Computed values

A two-dimensional crystal of lead(II) selenide was studied in r2SCAN meta-GGA, where its valence band maximum below the vacuum level equals 4.63 eV.